DFT results

crystal  symmetry  case  theory  remark  result
D019 Al3Y  P6_3/mmc, no. 194  monocrystalline, zero surface specularity, mean over crystallographic orientations  r²SCAN + SOC + a Boltzmann size-effect model  not checked against measurements; its bulk resistivity comes from a calculation that missed its lab check  film resistivity ρ at t = 5 nm, T = 295 K 39.1 micro-ohm cm; film resistivity ρ at t = 10 nm, T = 295 K 29.1 micro-ohm cm; film resistivity ρ at t = 20 nm, T = 295 K 23.6 micro-ohm cm; film resistivity ρ at t = 50 nm, T = 295 K 20.2 micro-ohm cm
ZrCo2Si2  I4/mmm  (110) top surface, current along [1-10], single crystal with fully diffuse surfaces  r²SCAN + a Boltzmann size-effect model  not checked against measurements; its bulk resistivity comes from a calculation that missed its lab check  film resistivity ρ at t = 5 nm, T = 295 K 28.8 micro-ohm cm; film resistivity ρ at t = 10 nm, T = 295 K 23.4 micro-ohm cm; film resistivity ρ at t = 20 nm, T = 295 K 20.2 micro-ohm cm
metallic silver  -  single-crystalline, (001) top surface, I ∥ [110], specularity parameter p = 0 at all surfaces  r²SCAN + a Boltzmann size-effect model  -  film resistivity ρ at t = 5 nm, T = 295 K 6.68 micro-ohm cm; film resistivity ρ at t = 10 nm, T = 295 K 4.60 micro-ohm cm; film resistivity ρ at t = 20 nm, T = 295 K 3.36 micro-ohm cm
B20 PtAl  P213  (001) top surface, current in that plane and perpendicular to [100], single crystal with fully diffuse surfaces  r²SCAN + a Boltzmann size-effect model  not checked against measurements; its bulk resistivity comes from a calculation that missed its lab check; leaves out conduction by topological surface states  film resistivity ρ at t = 5 nm, T = 295 K 63.2 micro-ohm cm; film resistivity ρ at t = 10 nm, T = 295 K 44.6 micro-ohm cm; film resistivity ρ at t = 20 nm, T = 295 K 33.8 micro-ohm cm